Simulation summary

Formula	Symmetry	Case	Functional	Remark	Result
Ta2TiScC3N(001) surface	P4/nmm	slab: large	RPBE	-	adsorption energy of O by RPBE 1.31 eV
Zr-In compound Zr5In4	P4/mmm	(301)-oriented surface	RPBE	-	adsorption energy of O by RPBE -3.39 eV
manganese iron rhodium antimonide Mn2FeRh3Sb2	P-4m2	(112)-oriented surface	RPBE	-	adsorption energy of O by RPBE -0.15 eV
Pd6Au3In	R-3m	(0001) surface	RPBE	-	adsorption energy of O by RPBE 1.54 eV; adsorption energy of OH by RPBE 0.97 eV; adsorption energy of O less that of OH by RPBE 0.57 eV
Mo-Os-Be compound MoOsBe	Ima2	(011)-oriented surface	RPBE	-	adsorption energy of O by RPBE -1.74 eV; adsorption energy of N by RPBE -1.70 eV; adsorption energy of N less that of O by RPBE 0.05 eV
K-Mg-Au compound K2MgAu9	P2/m	(001)-oriented surface	RPBE	relaxed again to a volume 8% larger than its try's	adsorption energy of O by RPBE 1.15 eV
NiPt2AgAu	Cmmm	(010) surface, slab: large	RPBE	-	adsorption energy of O by RPBE 2.56 eV; adsorption energy of OOH by RPBE 4.26 eV; adsorption energy of O less that of OOH by RPBE -1.70 eV
magnesium cobalt cadmium boride MgCo8CdB8	P21/m	(001)-oriented surface	RPBE	-	adsorption energy of O by RPBE -0.39 eV; adsorption energy of C by RPBE 3.10 eV; adsorption energy of C less that of O by RPBE 3.49 eV
lithium cobalt oxide LiCo3O6	C2/m	(10-1)-oriented surface	RPBE	relaxed again to a c axis 6% longer than its try's	adsorption energy of O by RPBE 2.77 eV; adsorption energy of Cl by RPBE 0.62 eV; adsorption energy of O less that of Cl by RPBE 2.15 eV
Mo6Ta3RbSi18N36(100) surface	Amm2	-	RPBE	-	adsorption energy of O by RPBE 3.25 eV
Mn-Fe-Rh-Pb compound Mn2FeRh4Pb	Pmmn	(001)-oriented surface	RPBE	-	adsorption energy of O by RPBE 0.49 eV
dysprosium nickel silicide DyNi4Si	Cmmm	(110)-oriented surface	RPBE	-	adsorption energy of O by RPBE -1.95 eV; adsorption energy of C by RPBE 1.64 eV; adsorption energy of C less that of O by RPBE 3.59 eV
Pd3Au2Hg2Cd4	I4/mmm	(001) surface	RPBE	-	adsorption energy of O by RPBE 2.30 eV; adsorption energy of OOH by RPBE 4.03 eV; adsorption energy of O less that of OOH by RPBE -1.73 eV
nickel zinc germanide Ni4Zn3Ge	Im-3m	(110)-oriented surface	RPBE	-	adsorption energy of O by RPBE 0.59 eV; adsorption energy of CO by RPBE -1.18 eV; adsorption energy of O less that of CO by RPBE 1.77 eV
palladium platinum silver fluoride PdPt4Ag5F2	P-3m1	(0001)-oriented surface	RPBE	-	adsorption energy of O by RPBE 3.42 eV; adsorption energy of OOH by RPBE 4.61 eV; adsorption energy of O less that of OOH by RPBE -1.19 eV
Ni8RhGa	Cmmm	(010) surface	RPBE	-	adsorption energy of O by RPBE 0.10 eV; adsorption energy of OH by RPBE -0.12 eV; adsorption energy of O less that of OH by RPBE 0.23 eV
Co-Ni compound CoNi2	Cmcm	(001)-oriented surface	RPBE	-	adsorption energy of O by RPBE 0.17 eV
InPdRh3FeMn2(010) surface	Pmn21	-	RPBE	-	adsorption energy of O by RPBE 0.61 eV
chromium manganese silicide CrMn4Si2	P4/nmm	(001)-oriented surface	RPBE	-	adsorption energy of O by RPBE -0.20 eV; adsorption energy of C by RPBE 2.36 eV; adsorption energy of C less that of O by RPBE 2.55 eV
La2Pb5Sn3	Cmmm	(010) surface	RPBE	-	adsorption energy of O by RPBE 0.51 eV
Rh-Ir-Hg-Al compound RhIr8HgAl8	P4/nmm	(001)-oriented surface, slab: large	RPBE	-	adsorption energy of O by RPBE 2.49 eV; adsorption energy of OOH by RPBE 4.04 eV; adsorption energy of O less that of OOH by RPBE -1.55 eV
europium palladium silicide Eu2Pd6Si	R-3m	(10-11)-oriented surface	RPBE	-	adsorption energy of O by RPBE 0.26 eV; adsorption energy of CO by RPBE -1.25 eV; adsorption energy of O less that of CO by RPBE 1.51 eV
L12 Pt3Er(111) surface	-	-	RPBE	-	adsorption energy of O by RPBE 0.53 eV; adsorption energy of CO by RPBE -1.62 eV; adsorption energy of O less that of CO by RPBE 2.15 eV
yttrium zinc gallium germanide YZnGaGe	P-3m1	(0001)-oriented surface	RPBE	-	adsorption energy of O by RPBE -0.40 eV
Fe-Ni compound Fe5Ni4	C2/m	(001)-oriented surface, slab: large	RPBE	-	adsorption energy of O by RPBE 0.02 eV
tantalum platinum boride Ta7PtB8	Pmmn	(001)-oriented surface	RPBE	-	adsorption energy of O by RPBE 0.80 eV; adsorption energy of OH by RPBE 0.27 eV; adsorption energy of O less that of OH by RPBE 0.54 eV
Na2BiCu4O8	Ibam	(101) surface, slab: large	RPBE	relaxed again to an a axis 7% longer than its try's	adsorption energy of O by RPBE 2.92 eV; adsorption energy of OOH by RPBE 3.95 eV; adsorption energy of O less that of OOH by RPBE -1.03 eV
Pd-Ga-Al compound Pd4GaAl4	R-3m	(0001)-oriented surface, slab: large	RPBE	-	adsorption energy of O by RPBE 0.50 eV
cesium lead oxide CsPb3O6	Cmcm	(001)-oriented surface, slab: large	RPBE	relaxed again to a volume 9% larger than its try's	adsorption energy of O by RPBE 2.79 eV
perovskite CuNdO3(121) surface	Pnma	slab: large	RPBE	-	adsorption energy of O by RPBE 2.36 eV; adsorption energy of OOH by RPBE 3.98 eV; adsorption energy of O less that of OOH by RPBE -1.63 eV
NaLiRh5Au5In20	Cm	(100) surface	RPBE	-	adsorption energy of O by RPBE 0.25 eV; adsorption energy of CO by RPBE -1.33 eV; adsorption energy of O less that of CO by RPBE 1.57 eV
Mg-Rh-Pd compound Mg5Rh2Pd	Immm	(001)-oriented surface	RPBE	-	adsorption energy of O by RPBE -0.61 eV